{"formula": "lithium plutonium oxide (LiPu4O12)", "sg": "C2/m, no. 12", "xc": "r2SCAN", "net moment [μB per atom]": 0.5}
{"formula": "CaCsFH2", "sg": "P4/mmm, no. 123", "xc": "r2SCAN", "field gradient Vzz (F) [×10²¹ V/m²]": 1.14, "field gradient's asymmetry (F)": 0.00}
{"formula": "Y5Ir4In", "sg": "P4/mmm", "xc": "r2SCAN", "permittivity at 633 nm (ε1)": -5.3, "permittivity at 633 nm (ε2)": 12}
{"formula": "Cs2KCmF6", "sg": "P-1, no. 2", "xc": "r2SCAN shifted to the HSE06 gap", "refractive index at long wavelengths": 1.49, "electronic permittivity": 2.22, "refractive index at 589 nm": 1.50, "birefringence at long wavelengths": 0.002, "birefringence at 589 nm": 0.002, "Abbe number": 82}
{"formula": "rhodium indium silicide (Rh2InSi)", "sg": "Pmmn, no. 59", "xc": "r2SCAN", "field gradient Vzz (Rh) [×10²¹ V/m²]": 8.47, "field gradient's asymmetry (Rh)": 0.74, "field gradient Vzz (In) [×10²¹ V/m²]": -12.1, "field gradient's asymmetry (In)": 0.02, "quadrupole coupling size (In) [MHz]": 227, "highest NQR line (In) [MHz]": 37.8}
{"formula": "Sr2InNpS6", "sg": "P21/c", "xc": "r2SCAN+rVV10", "net moment [μB per atom]": 0.2}
{"formula": "C8H6Br2CuN2", "sg": "C2/m", "xc": "r2SCAN+rVV10", "electrons per atom (filled shells, Cu 3d)": 9.4, "band centre from the valence band top (filled shells, Cu 3d) [eV]": -2.28, "electrons per atom (filled shells, C 2p)": 2.7, "band centre from the valence band top (filled shells, C 2p) [eV]": -5.30, "electrons per atom (filled shells, N 2p)": 3.5, "band centre from the valence band top (filled shells, N 2p) [eV]": -5.64}
{"formula": "TlCdVBr6", "sg": "C2", "xc": "r2SCAN+U+rVV10", "nearest neighbours (V–Br) [Å]": 2.54, "nearest neighbours (Cd–Br) [Å]": 2.75, "nearest neighbours (Tl–Br) [Å]": 3.23}
{"formula": "IrIn6", "sg": "P4/mmm", "xc": "r2SCAN", "plasma frequency [eV]": 6.06, "rms Fermi velocity [×10⁵ m/s]": 8.85, "resistivity times mean free path [×10⁻¹⁶ Ω m²]": 13.4, "lowest plasma frequency [eV]": 5.23, "highest plasma frequency [eV]": 6.43, "resistivity times mean free path along best axis [×10⁻¹⁶ Ω m²]": 12.9}
{"formula": "Y2MgPt3Ga4 intermetallic", "sg": "P-4m2, no. 115", "xc": "r2SCAN", "reflectance (450 nm) [%]": 44, "reflectance (550 nm) [%]": 52, "reflectance (633 nm) [%]": 62, "reflectance (650 nm) [%]": 65}
{"formula": "Ti2Cu2Zn intermetallic", "sg": "I4/mmm, no. 139", "xc": "r2SCAN", "field gradient Vzz (Ti) [×10²¹ V/m²]": 1.25, "field gradient's asymmetry (Ti)": 0.00, "quadrupole coupling size (Ti) [MHz]": 7.48, "highest NQR line (Ti) [MHz]": 1.60, "field gradient Vzz (Cu) [×10²¹ V/m²]": -2.60, "field gradient's asymmetry (Cu)": 0.00}
{"formula": "strontium rhodium germanide (Sr2RhGe)", "sg": "R3m, no. 160", "xc": "r2SCAN+rVV10", "field gradient Vzz (Rh) [×10²¹ V/m²]": 8.50, "field gradient's asymmetry (Rh)": 0.00, "field gradient Vzz (Ge) [×10²¹ V/m²]": 11.0, "field gradient's asymmetry (Ge)": 0.00, "quadrupole coupling size (Ge) [MHz]": 52.1, "highest NQR line (Ge) [MHz]": 8.69}